Simulation summary

formula & symmetry & case & method & result \\
\hline
MoNi & P4/nmm & (103) surface, no spin & DFT (r2SCAN) & specific surface energy 2.7 J m⁻² \\
SrCuZnF$_7$ & P2$_1$/c, #14 & - & DFT (r2SCAN) & volume 12 Å3/atom \\